Al diffusion along the Σ3 (112)[1-10] symmetric tilt grain boundary in fcc Cu by r2SCAN meta-GGA (remark: this method missed its lab check) → migration barrier of the pair of substitutional Al and a vacancy on Cu sites (along [1-10]) 0.48 eV, migration barrier of the pair of substitutional Al and a vacancy on Cu sites (along [11-1]) 0.73 eV, migration barrier of the Al interstitial or interstitialcy (along [1-10]) 0.60 eV, migration barrier of the Al interstitial or interstitialcy (along [11-1]) 0.63 eV